Li2ReCl6 (space group R-3) was studied in PBEsol+SOC, where its net magnetization equals 0.3 μ_B/atom.
Within r²SCAN, monoclinic tantalum niobium arsenide (Ta3NbAs4) (space group #5) is found to have a calculated band-gap energy of 0.0 eV.
Within SG4, trigonal rubidium yttrium telluride (RbYTe2) (space group #164) is found to have an elastic stiffness coefficient c13 of 16.57 GPa, an elastic stiffness coefficient c33 of 57.91 GPa, an elastic stiffness coefficient c44 of 16.60 GPa, a Poisson's ratio from the Hill-averaged bulk and shear moduli of 0.264, a longitudinal wave velocity of the polycrystalline aggregate of 3.214 km s⁻¹ and a vt (polycrystal) of 1.821 km s⁻¹.
cubic scandium niobium oxide (Sc3NbO) (space group #221) was studied in GGA-PBEsol, where its cell volume per atom equals 17 A^3/atom.